1. monoclinic (P21/c) Hf0.5Zr0.5O2 with Gd on 6.25% of the cation sites and compensating vacancies on 1.56% of the O sites, stress-free, one quasi-random Hf15Zr15Gd2O63 cell: r2SCAN+rVV10 mean Born effective charge of Gd 3.95 e, mean Born effective charge of Hf 5.14 e, mean Born effective charge of Zr 5.23 e, mean Born effective charge of O -2.59 e
2. polar Pca2₁ phase of Hf0.5Zr0.5O2 with 12.5 cat.% Gd and 12.5 cat.% Ta, stress-free, one quasi-random Hf12Zr12Gd4Ta4O64 cell: r2SCAN+rVV10 mean Born effective charge of Gd 4.05 e, mean Born effective charge of Hf 5.27 e, mean Born effective charge of Zr 5.36 e, mean Born effective charge of Ta 6.26 e, mean Born effective charge of O -2.64 e
3. t-HfO2:Gd (P42/nmc) with 6.25% Gd on the cation sublattice and 1.56% charge-compensating V_O on the O sublattice, clamped to the polar phase's (111) plane at 0% biaxial strain, in its own lowest orientation, one quasi-random Hf30Gd2O63 cell: r2SCAN+rVV10 (remark: the tetragonal cell is distorted, and is tetragonal only on average) mean Born effective charge of Gd 4.04 e, mean Born effective charge of Hf 5.21 e, mean Born effective charge of O -2.61 e
4. polar orthorhombic (Pca21) HfO2 with Gd on 12.5% of the cation sites and compensating vacancies on 3.12% of the O sites, (001) film at 0% biaxial strain, one quasi-random Hf28Gd4O62 cell: r2SCAN+rVV10 mean Born effective charge of Gd 4.00 e, mean Born effective charge of Hf 5.14 e, mean Born effective charge of O -2.58 e
5. polar orthorhombic (Pca21) HfO2 with Gd on 6.25% of the cation sites, Si on 3.12% of the cation sites and compensating vacancies on 1.56% of the O sites, stress-free, one quasi-random Hf29Gd2SiO63 cell: r2SCAN+rVV10 mean Born effective charge of Gd 4.04 e, mean Born effective charge of Hf 5.17 e, mean Born effective charge of Si 3.86 e, mean Born effective charge of O -2.57 e
6. tetragonal (P42/nmc) Hf0.25Zr0.75O2 with Gd on 12.5% of the cation sites and compensating vacancies on 3.12% of the O sites, stress-free, one quasi-random Zr21Hf7Gd4O62 cell: r2SCAN+rVV10 (remark: the tetragonal cell is distorted, and is tetragonal only on average) mean Born effective charge of Gd 4.05 e, mean Born effective charge of Zr 5.37 e, mean Born effective charge of Hf 5.26 e, mean Born effective charge of O -2.67 e
7. P21/c monoclinic phase of ZrO2 with Gd dopants at 6.25% of cation sites and charge-neutralizing O vacancies at 1.56% of sites, clamped to the polar phase's (001) plane at 0% biaxial strain, in its own lowest orientation, one quasi-random Zr30Gd2O63 cell: r2SCAN+rVV10 mean Born effective charge of Gd 3.97 e, mean Born effective charge of Zr 5.27 e, mean Born effective charge of O -2.64 e
8. monoclinic (P21/c) Hf0.5Zr0.5O2 with Gd on 6.25% of the cation sites and compensating vacancies on 1.56% of the O sites, clamped to the polar phase's (001) plane at -3% biaxial strain, in its own lowest orientation, one quasi-random Hf15Zr15Gd2O63 cell: r2SCAN+rVV10 mean Born effective charge of Gd 3.97 e, mean Born effective charge of Hf 5.16 e, mean Born effective charge of Zr 5.25 e, mean Born effective charge of O -2.60 e